Calculated properties

| crystal | space group | system | measured | method | remark | calculated band gap [eV] |
|---|---|---|---|---|---|---|
| Pd4AgSn | - | film with its surfaces parallel to the (100) planes, about 8 Å thick (on the ordered crystal's own axes) | - | HSE06 hybrid DFT | - | 0.00 |
| tetragonal FeCoPt | I4mm | (100) facet, 6.7 Å film | - | HSE06 hybrid DFT | - | 0.00 |
| monoclinic SnMoS3Se | C2/m | - | - | r2SCAN+rVV10 | - | 0.00 |
| monoclinic Mg4Zn2Cd2TeSSe6 | Cm | - | - | r2SCAN meta-GGA | - | 1.64 |
| tetragonal W2CrPdN | P4/mmm | - | - | DFT (PBEsol) | - | 0.00 |
| cubic Sc2CrH6 | Fm-3m | (111) facet, 3.7 Å film | - | HSE06 hybrid DFT | - | 1.49 |
| monoclinic In4AlGaF12 | C2/m | - | - | optPBE-vdW | doubtful: the gap is so narrow that the bands may be crossed or inverted | 0.07 |
| Ta5Co | Cmmm | (010) surface, 13.3 Å film | - | HSE12 | - | 0.00 |
| triclinic Al5Ga3N4P4 | P1 | - | - | optB88-vdW | - | 0.48 |
| orthorhombic B2NP | Pmc21 | (110) facet, 7.5 Å film | - | HSE12 | - | 2.24 |
| monoclinic Cu2CdSiS3Se | Cm | (010) facet, 7.7 Å film | - | r2SCAN+D3(BJ)-ATM | - | 1.89 |
| Zr4NiBi2 | I4/mcm | (101) surface, 11.5 Å film | - | DFT-LDA | - | 0.00 |
| tetragonal TaNbWMo | P4mm | (110) facet, 11.3 Å film | - | TM | - | 0.00 |
| tetragonal MgHgPb2P4 | I-4 | - | - | HSE06 hybrid DFT | - | 0.32 |
| K2Po | Fm-3m | (111) surface, 9.6 Å film | - | TASK | doubtful: the result may have an error that comes from the set-up or the analysis | 3.35 |
| Ti5Mo3 | Pmm2 | - | Ti0.625Mo0.375 (alloy, bcc, Im-3m): band gap = 0 eV (a metal, no gap) | HSEsol | - | 0.00 |
| tetragonal NiBi2O6 | P42/mnm | (001) facet, 14.7 Å film | - | DFT-LDA | - | 0.00 |
| monoclinic YHSe2 | P21/m | - | - | HSE06+D3 | - | 2.60 |
| CaY4Pt5 | - | (101) film, about 10 Å thick ({510} on the underlying cubic axes), with Pd for the outermost Pt | - | HSE06 hybrid DFT | - | 0.00 |
| monoclinic RbNaCuSb | P21/m | - | - | HSE06 hybrid DFT | - | 0.85 |
| monoclinic LiSbO2 | P21/m | - | - | vdW-DF2 | - | 3.03 |
| hexagonal La2AsSb | P63/mmc | - | - | DFT (PBEsol) | - | 0.00 |
| B4CO4 | - | film with its surfaces parallel to the (110) planes, about 12 Å thick (on the ordered crystal's own axes), with Se for the outermost O | - | MVS | - | 2.18 |
| tetragonal YNi2SiP | I4mm | (100) facet, 5.8 Å film | - | vdW-DF-cx | - | 0.00 |